crystal; space group; system; theory; remark; result
In2Al (001) surface; C2/c; 8.9 Å slab; HISS; doubtful; density of states within about 0.2 eV of the Fermi energy 0.348 states/eV per atom
delafossite CuAlO2; R-3m; Re_Cu, 1 in every 16 substituted; MACE-MPA-0 (machine-learned potential); -; ΔE_sub 2.83 eV
La2Pt2Pd4B; I4/mmm; Zn_Pt, 1 in every 8 substituted; HSE06; -; density of states within about 0.4 eV of the Fermi energy 0.272 states/eV per atom
Pt7Ga2Sn (100) surface; I4/mmm; 6.1 Å slab; PBEsol; -; theoretical band gap 0.00 eV
CrB-type NbB; -; -; MS-B86bl; -; density of states within about 0.4 eV of the Fermi energy 0.237 states/eV per atom
ZnAl3 (110) surface; P4/mmm; 8.0 Å slab; HISS; doubtful: it includes the strain energy of another functional's geometry; surface formation energy 1.08 J/m^2
RbYbO2; R-3m; N substituting for O, 1 in 14; PBEsol; -; ΔE_sub 4.80 eV
La2AgGa2; C2/m; -; HSE06; -; density of states within about 0.4 eV of the Fermi energy 0.601 states/eV per atom
SnPO3F; P21/c; -; vdW-DF-cx; -; formation enthalpy -2.06 eV atom⁻¹
ordered MnP0.5As0.5; Pmn21; -; MACE-MPA-0 (machine-learned potential); without LO-TO splitting; top zone-centre optical mode 332 1/cm
ordered Hf2.5Zr0.5Co2 (110) surface; P4/mmm; 8.9 Å slab; r2SCAN; -; "mean NN distance 2.653 Å; slab thickness between the outermost nuclei 6.780 Å; minimum atomic pair distance r_min 2.540 Å"
Ni2In2Bi; P3m1; Pb_Bi, 1 in every 6 substituted; PBEsol; -; density of states within about 0.4 eV of the Fermi energy 0.489 states/eV per atom
V3Cr5; Im-3m; neutral vanadium on the Cr site (next to 8 Cr), 32-atom supercell, Cr-rich conditions; SevenNet-0 (machine-learned potential); -; energy of formation 0.11 eV
Ta2AlC; R3m; neutral Ta_i, supercell size: 28 atoms, reference: pure elements; PBEsol; doubtful: the cell, or its vacuum, may be too small for this result; energy of formation 3.17 eV
YHfNi2Al4; Amm2; (010) surface, 6.1 Å film; r2SCAN; -; work function Φ 4.18 eV
SnPo (110) surface; F-43m; 7.6 Å slab; HSE12; doubtful: this k-mesh is coarse for a metal; EA 3.82 eV